Q: What does DFT (LDA) give for the (10-10) surface of Ti3CN2 (P-3m1) (7.9 Å film)?
A: The near-Fermi-level density of states (DOS, window half-width ≈ 0.2 eV) is 0.413 states/eV per atom.

Q: What does DFT (LDA) give for the (111) surface of YPb3 (Pm-3m) (14.1 Å film)?
A: The near-Fermi-level density of states (DOS, window half-width ≈ 0.2 eV) is 0.641 states/eV per atom.